First-principles data

With MPB, on r²SCAN with the gap of HSE06, we obtain for potassium mercury tin telluride (K₂HgSnTe₄) [I4̄2m] (remark: the shortest wavelength that was tried) a short-wavelength limit of anomalous group-velocity dispersion in a waveguide of 1163 nm.
Calculations on cassiterite (stannic oxide) with MPB, on r²SCAN with the gap of HSE06 yield a short-wavelength limit of anomalous group-velocity dispersion in a waveguide of 601 nm.
Calculations on monoclinic GaTe [C2/m] with MPB, on r²SCAN+rVV10 with the gap of HSE06 (remark: the shortest wavelength that was tried) yield a short-wavelength limit of anomalous group-velocity dispersion in a waveguide of 819 nm.
Calculations on Sr2InTaO6 [I4/m] with MPB, on r²SCAN with the gap of HSE06 yield a short-wavelength limit of anomalous group-velocity dispersion in a waveguide of 583 nm.
With MPB, on r²SCAN with the gap of HSE06, we obtain for indium orthoniobate [P2/c] a short-wavelength limit of anomalous group-velocity dispersion in a waveguide of 605 nm.
With MPB, on r²SCAN+rVV10 with the gap of HSE06, we obtain for strontium gallium arsenide (SrGa₂As₂) [P2/m] (remark: the shortest wavelength that was tried) a short-wavelength limit of anomalous group-velocity dispersion in a waveguide of 1585 nm.
With MPB, on r²SCAN+rVV10 with the gap of HSE06, we obtain for MgBe2N2 [I4/mcm] a short-wavelength limit of anomalous group-velocity dispersion in a waveguide of 638 nm.
Calculations on strontium tantalum oxide (Sr₅Ta₄O₁₅) [P3̄m1] with MPB, on r²SCAN with the gap of HSE06 yield a short-wavelength limit of anomalous group-velocity dispersion in a waveguide of 601 nm.
Calculations on calcium niobium oxide (Ca₃Nb₂O₈) [R3̄m] with MPB, on r²SCAN with the gap of HSE06 yield a short-wavelength limit of anomalous group-velocity dispersion in a waveguide of 609 nm.
Calculations on Ag₂BeGeO₄ [I4̄] with MPB, on r²SCAN with the gap of HSE06 yield a short-wavelength limit of anomalous group-velocity dispersion in a waveguide of 812 nm.
Calculations on ZrSi₂O₆ [C2/c] with MPB, on r²SCAN with the gap of HSE06 yield a short-wavelength limit of anomalous group-velocity dispersion in a waveguide of 631 nm.
With MPB, on r²SCAN with the gap of HSE06, we obtain for double perovskite NaLa₂TaO₆ a short-wavelength limit of anomalous group-velocity dispersion in a waveguide of 575 nm.
Calculations on Ta2O5 [C2] with MPB, on r²SCAN with the gap of HSE06 yield a short-wavelength limit of anomalous group-velocity dispersion in a waveguide of 551 nm.
With MPB, on r²SCAN with the gap of HSE06, we obtain for bismuth gold oxide (BiAuO₂) [P2₁/m] a short-wavelength limit of anomalous group-velocity dispersion in a waveguide of 771 nm.
With MPB, on r²SCAN with the gap of HSE06, we obtain for K3NaW2O8 [C2/c] a short-wavelength limit of anomalous group-velocity dispersion in a waveguide of 712 nm.
Calculations on barium metatantalate [Fm3̄m] with MPB, on r²SCAN with the gap of HSE06 yield a short-wavelength limit of anomalous group-velocity dispersion in a waveguide of 693 nm.